Calculated properties

amorphous Ga-Zn oxide (Ga:Zn = 5:1), O atom (bonded to 2 Ga and 1 Zn; 3.47 Å from the defect) at an O vacancy holding two H (charge 0; as two H on metals; the missing O was bonded to 2 Ga and 1 Zn; nearest metals Ga at 1.7 Å, Ga at 1.9 Å, Zn at 2.0 Å, Ga at 3.0 Å and Ga at 3.2 Å) by LAK on r²SCAN geometries (remark: such values missed their lab check; a learned potential made the glass) → quadrupole coupling C_Q of ¹⁷O -5.23 MHz
gaseous Ir(OH)3F3 by PW6B95-D3(BJ)//ωB97X-D3(BJ) (remark: strong spin-orbit coupling is left out) → energy of the doublet relative to the quartet 31.9 kJ/mol
α-Al2O3 [R-3c], Os on Al's site, charge +1, spin 1, about C1 symmetry, nucleus: Al with 6 O at 1.85 to 1.97 Å, 3.3 Å from the atom with the most spin by PBEsol on HSE06 geometries (remark: not fully relaxed; the isotropic part lacks core polarization) → isotropic ²⁷Al hyperfine coupling a 9.73 MHz, axial ²⁷Al hyperfine coupling b (A∥ = a + 2b) 1.20 MHz
aqueous-phase oxidation of the Si-Si bond of SiH3-SiH3 (Si cluster model) by H2O2, 6 further explicit waters, etchant at 1 mol/L, a second alternative to the lowest path found, multistep oxidation by r²SCAN-D4/SMD//B3LYP-D4 (remark: this method missed its lab check) → Gibbs energy barrier at 25 °C (largest rise from the reactants or any minimum reached first) 83.1 kJ/mol
In-Ga-Zn oxide (amorphous, 3:2:1 metal atomic ratio), O atom (bonded to 3 In and 1 Zn at 2.12 to 2.24 Å), non-defective cell, melt-quench realization 4 by HSE06 on r²SCAN geometries (remark: such values missed their lab check; a learned potential made the glass) → quadrupole coupling C_Q of ¹⁷O 3.42 MHz
aqueous reaction step H3PO4 + Ga(OH)2(OGaCl2(H2O))(H2O) → P(O)(OH)2(OGaCl2(H2O)) + Ga(OH)3(H2O), 1 mol dm⁻³ in pure water, undissociated forms, no explicit solvent by r²SCAN-D4/SMD//B3LYP-D4 (remark: checked against only a few measurements) → Gibbs energy of reaction at 25 °C 13.2 kJ/mol
protonolysis reaction SiH(CH3)3(g) + H2(g) → SiH2(CH3)2(g) + CH4(g) by transition-state theory with Eckart tunneling on ωB97M-V//ωB97X-D3(BJ) (remark: this method missed its lab check on rates) → log10 of the reaction probability per collision (100 °C, high-pressure limit) -43.8, log10 of the reaction probability per collision (200 °C, high-pressure limit) -35.5, log10 of the reaction probability per collision (300 °C, high-pressure limit) -30.0, log10 of the reaction probability per collision (400 °C, high-pressure limit) -26.1
a Si dangling bond (backed by two Si and one O) with B in place of the Si near the interface of Al2O3 on Si(001), 0.6 Å into the Si from interface 1, the upper (001) face of Si against Al2O3 by HSE (remark: one site in one model; shallow levels aren't counted) → stable charge across the gap of Si 0.00 e